DFT results

| Crystal | Space group | Theory | Average of the 5 shortest interatomic distances from the Te site [Å] |
|---|---|---|---|
| monoclinic TeMoO₆ | Pm | rVV10 | 1.964 |
| TeMo3O12 | Pm | rev-vdW-DF2 | 1.947 |